MgPb₂S₅Sn₂(112̄0) (No. 160), 8.0 Å film
functional: r2SCAN+SOC
electron affinity: 3.40 eV

AlGa₄N₂P₃ (No. 160)
functional: HSE03
DOS near EF (about ±0.4 eV): 0.038 states/eV per atom

AlIn₃N₆Sc₂ (No. 8), neutral Al on the In site (site 2 of 3), 24-atom cell
functional: N12-SX
calculated largest spacing between adjacent energy levels near the Fermi level: 2.667 eV
calculated energy gap between occupied and unoccupied states: 2.667 eV

famatinite Cu₃S₄Sb (No. 121)
functional: r2SCAN+D3(BJ)
DOS near EF (about ±0.4 eV): 0.218 states/eV per atom

NiPS(110) (No. 29), 7.7 Å film
functional: HSE12s
remark: doubtful
calculated minimum direct band gap: 0.513 eV

NiAs-type TiSe (P63/mmc), S substituting for Se, 1 in 18
functional: PET-OMAD-S (machine-learned potential)
substitution energy: -0.73 eV

Bi4Ge3O12 (I-43d), Mg substituting for Ge, 1 in 6
functional: r2SCAN+D3(BJ)-ATM
substitution energy: 2.36 eV

Co7Ge4 (P-6m2)
functional: PBEsol
a: 3.919 angstrom
c lattice constant: 9.749 angstrom

cubic perovskite SrFeO3 (Pm-3m), neutral O interstitial, 35-atom cell
functional: r²SCAN
largest atomic shift in the host crystal: 0.673 angstrom

InGa5Al2P2As6 (Fmm2)
functional: PET-OMat-S (machine-learned potential)
cell volume per atom: 23.7 A^3/atom

ReSSe₇W₃ (No. 1), Mo at the W position (next to 2 S and 4 Se), 1 in 6
functional: r2SCAN+rVV10
remark: doubtful: the cells may differ in a second way, such as a distortion that only some of them made, so their differences needn't come from the stated change
DOS near EF (about ±0.4 eV): 0.168 states/eV per atom

Be₂SSe (No. 115), Te at the S position, 1 in 16
functional: r2SCAN+D4
substitution energy: 2.08 eV

AlCo₃Cu₂Ni₆ (No. 71)
functional: MACE-MPA-0 (machine-learned potential)
E_form: -0.07 eV atom⁻¹

Ir₂VZn(110) (No. 123), 3.9 Å film
functional: PBEsol
DOS near EF (about ±0.2 eV): 0.789 states/eV per atom

Ge₃Sn (No. 63)
functional: r²SCAN
DOS near EF (about ±0.4 eV): 0.041 states/eV per atom

Cd₂Mg₂S₃Se(010) (No. 8), 10.3 Å film
functional: TASK
calculated Eg: 3.81 eV

NbRu₅Si₄(110) (No. 123), 6.2 Å film
functional: HSE06
calculated Eg: 0.00 eV

Br₁₀Cl₂CsIr₂Rb₃ (No. 25)
functional: LDA
remark: doubtful: it includes the strain energy of another functional's geometry
formation energy referenced to the I4mm phases of Cs₂IrClBr₅ and Rb₂IrClBr₅: 2.224 meV atom⁻¹

C₃Cu₂S₃ (No. 2), Rh at the S position (site 1 of 3), 1 in 12
functional: LDA
remark: doubtful: it includes the strain energy of another functional's geometry
substitution energy: 2.54 eV

Ti8Al15Ge (C2)
functional: MS2
DOS near EF (about ±0.4 eV): 0.450 states/eV per atom

CrRh₃ (No. 221), Pt at the Rh position, 8.33% Pt
functional: r²SCAN
DOS near EF (about ±0.4 eV): 1.008 states/eV per atom
spin polarization around the Fermi energy: 25.29 %
total spin magnetic moment of the cell: 7.437 μ_B
largest local magnetic moment (spin contribution): 2.836 μ_B

N₄Pb₃SiTi₈ (No. 166)
functional: HISS
cell volume per atom: 14.3 A^3/atom

Sr3Mg2In9 (C2/m), Si substituting for In (8-fold site), 1 in 18
functional: PBEsol
DOS near EF (about ±0.4 eV): 0.396 states/eV per atom

YSc2Al (P4/mmm), Hf substituting for Y, 1 in 8
functional: r²SCAN
DOS near EF (about ±0.4 eV): 1.171 states/eV per atom

MoN₃W₂ (No. 187), neutral W on the Mo site, 24-atom cell
functional: PBEsol
average outward relaxation of the first-neighbor shell around the defect: -0.016 angstrom
largest atomic shift in the host crystal: 0.098 angstrom

BCoMg(100) (No. 129), 10.5 Å film
functional: PBEsol
electron work function: 4.19 eV

Al₄Ge₂Mg₂Rh (No. 12), neutral Al vacancy, 36-atom cell
functional: MS-PBEl
DOS near EF (about ±0.4 eV): 0.211 states/eV per atom

Mg₃O₆Sn₂Zn (No. 6), neutral Sn vacancy (site 1 of 2), 24-atom cell, from the pure elements
functional: r2SCAN+D3(BJ)
defect formation enthalpy ΔHf: 1.72 eV

AlNi₄, thin (001)-oriented layer, about 7 Å thick, with In for the outermost Al
functional: HSE06
calculated Eg: 0.00 eV

GaKPo₂ (No. 140)
functional: revPBE0
calculated largest spacing between adjacent energy levels near the Fermi level: 1.845 eV
calculated energy gap between occupied and unoccupied states: 1.845 eV

Ba4Sr4Cu3AgSb4 (P-43m)
functional: r²SCAN
E_form: -0.69 eV atom⁻¹

Na3Sr3P2Sb (P31m), C substituting for P, 1 in 6
functional: HSEsol
remark: doubtful
calculated largest spacing between adjacent energy levels near the Fermi level: 1.111 eV
calculated energy gap between occupied and unoccupied states: 1.111 eV